First-principles data

GFN1-xTB (tight binding) predicts that trigonal Pb<sub>5</sub>SnTe<sub>6</sub> (#164) has a lowest zone-centre optic mode frequency (negative when imaginary) of 35.67 cm-1.